bare (110) face of molybdenum, reaction MoCl5 → MoCl4* + Cl* at a full inhibitor layer of aniline (bound by aniline → C6H6N* + ½ H2; 2.6 per nm²), 1.54 nm² supercell, gas pressure 10 Pa
functional: transition-state theory on rev-vdW-DF2//r²SCAN+rVV10
remark: not checked against measurements; each molecule is taken to wait as the bound ion; from a constrained structure, not a true saddle; the adsorbed precursor is ionized, so this holds only at about one per cell; the inhibitors move aside, over an unknown barrier; the top may be a constrained point on the way into the layer; with estimated vibrations
log10 of the first-order rate constant for reaction of the adsorbed species, in s⁻¹, at 400 °C: -4.3

a-InGaO (In:Ga = 1:5), O atom (bonded to 2 In and 1 Ga; 1.67 Å from the defect) at an O vacancy holding two H (charge +2; as one H on metal and a hydroxyl; the missing O was bonded to 1 In and 3 Ga; nearest metals Ga at 1.9 Å, Ga at 2.2 Å, Ga at 2.3 Å, In at 2.5 Å and Ga at 3.6 Å)
functional: LAK on r²SCAN geometries
remark: such values missed their lab check; a learned potential made the glass
¹⁷O QCC (C_Q): 3.78 MHz

the reaction MoO2* → MoO* + O* on Mo/N-terminated β-Mo2N(001)
functional: rev-vdW-DF2
transition-state Mo–O bond length for the bond being broken: 3.13 Å
ν_imag of the transition state (magnitude, slab frozen): 179 cm⁻¹
Bader charge on the adsorbate in the transition state (net): -1.28 e
zero-point energy correction to the forward activation energy: -0.03 eV

monoclinic Ga₂O₃, oxygen divacancy, at O sites with 3 Ga neighbors (average 1.91 Å) and 4 Ga neighbors (average 2.01 Å), spin moment 1 μB in the +3 charge state and 0 μB in the +2 charge state, with the +2 charge state in a metastable structure
functional: DD-r²SCAN
remark: one charge is never the lowest (negative U); the pair isn't bound at some charges; such values missed their lab check
photon energy of vertical emission on electron capture at charge +3, if radiative: 1.55 eV
vertical photoionization energy for electron emission from charge state +2: 4.46 eV

gaseous Mo(PMe3)2⁻, sextet, anion of: bis(trimethylphosphine)molybdenum
functional: PBE0-D3(BJ)//ωB97X-D3(BJ)
remark: a ground state's spin is unsure; more diffuse functions might bind the anion more; the ion is at best metastable
E_elec(S = 3/2) − E_elec(S = 5/2): 0.15 eV

atomic O adsorbed on bare Ge(111), with adatoms and rest atoms (2×2), coverage 0.60 per nm²
functional: r²SCAN+rVV10
remark: this method missed its lab check
Ead (negative values indicate attraction to the surface): -5.47 eV
ΔE_ads relative to ½ O₂(g): -2.63 eV

surface reaction CH₃NC(CH₃)NCH_ads → CH₃NC(CH₃)NC_ads + H_ads on RhAl(110), Al/Rh termination
functional: optB88-vdW//rev-vdW-DF2
remark: the same calculation in rev-vdW-DF2 missed its lab check
forward barrier Ea,fwd, referenced to the adsorbed reactant: 0.97 eV

pair of neutral Mg and Ti atoms in vacuum, state: lowest found, energy reference: free atoms
functional: scalar-relativistic LDA
remark: not checked against measurements
pair interaction energy at an interatomic distance of 1 Å: 65.33 eV
pair interaction energy at an interatomic distance of 1.1 Å: 42.46 eV
pair interaction energy at an interatomic distance of 1.2 Å: 27.75 eV
pair interaction energy at an interatomic distance of 1.3 Å: 18.47 eV
pair interaction energy at an interatomic distance of 1.4 Å: 12.64 eV
pair interaction energy at an interatomic distance of 1.5 Å: 8.829 eV

gas-phase dissociative ionization e⁻ + MnMe(CO)2 → Mn(CO)2⁺ + CH3 + 2 e⁻
functional: PBE0-D3(BJ)//ωB97X-D3(BJ)
remark: not checked against measurements
thermodynamic energy threshold E_thr at 0 K: 8.70 eV

vacant O site in low-density amorphous InGaZnO₄ (mass density 5.24 g/cm³), S4 (168-atom structural model)
functional: HSE
remark: a learned potential made the glass; not checked against measurements; the RPA puts such levels lower in energy
(+2/0) charge transition level below the conduction band minimum, between the most stable site of each charge state: -0.16 eV

gaseous Ru(acac)(CO), name: (acetylacetonato)(carbonyl)ruthenium
functional: binary-encounter-Bethe (BEB) theory on Hartree-Fock orbitals with an ωB97M-V threshold
remark: not checked against measurements; Hartree-Fock's electronic state may differ from DFT's
total ionization cross section at an incident electron energy of 50 eV: 19.8 Å²
total ionization cross section at an incident electron energy of 70 eV: 21.6 Å²
total ionization cross section at an incident electron energy of 100 eV: 21.6 Å²
total ionization cross section at an incident electron energy of 200 eV: 18.0 Å²
total ionization cross section at an incident electron energy of 500 eV: 10.9 Å²
total ionization cross section at an incident electron energy of 1000 eV: 6.74 Å²

Ru [#194], unsupported 0.41-nm-thick nanosheet with (112̄0) faces, made, 3 monolayers
functional: r²SCAN
remark: magnetic here, unlike the bulk, perhaps spuriously; functionals differ widely on its moments
highest atom-resolved magnetic moment: 0.33 Bohr magnetons
minimum atomic magnetic moment m_min (negative when opposite to the largest moment): -0.33 Bohr magnetons
sum of local magnetic moments per 6-atom cell: 0.00 Bohr magnetons

amorphous phase of In-Ga-Zn-O with 3:1:2 cation stoichiometry, In atom (bonded to 5 O; 3.94 Å from the defect) at interstitial H (charge +1; as a hydroxyl; nearest metals Zn at 2.3 Å, Zn at 2.5 Å, Zn at 2.5 Å, In at 2.6 Å and In at 2.7 Å)
functional: r²SCAN
remark: such values missed their lab check, which had only other elements; a learned potential made the glass
QCC C_Q for In-115: 208 MHz
quadrupolar asymmetry parameter ηQ: 0.76

reaction NiCp(NO)(g) + 2 SiH3CH3(g) → NiSi2(s) + 1/3 CpH(g) + 2/3 C2H2(g) + HCN(g) + CO(g) + 10/3 H2(g) + 2 CH3(g)
functional: ωB97M(2) with measured sublimation enthalpies and rev-vdW-DF2's formation energy of the solid
remark: the same calculation in ωB97M-V missed its lab check
enthalpy change of the reaction at 298 K: 4.13 eV

bixbyite In₂O₃(111) slab with 4.5 H adatoms per nm² on its originally bare surface, 1.78 nm² slab cell
functional: r²SCAN+rVV10
remark: a rebuilt layer, which a real surface needn't reach; electrons probably enter the slab's conduction band, so it's sensitive to the cell and method
⟨q_Bader⟩ before modification, surface O sites taking up 1 added H: -1.24 e
mean Bader charge of surface O bonded to 1 added H, after modification: -1.27 e
average backbond length to In before the modification for surface O bound to 1 of the added H (intact backbonds only): 2.138 Å
final mean length of surviving O–In back bonds at surface O coordinated by 1 added H: 2.279 Å

regular In-O bond near the a-Al₂O₃/a-InGaZnO₄ interface, 3.3 Å into the amorphous InGaZnO4 from interface 2, total charge 0, reaction: In-O + HF → In-F + H-O
functional: r²SCAN+rVV10
remark: one path at one site in one model; the start was held apart, and is no minimum; the start is hardly a minimum; the path dips below its start; not checked against measurements
ΔEIS vs. neutral site + HF(g): -0.32 eV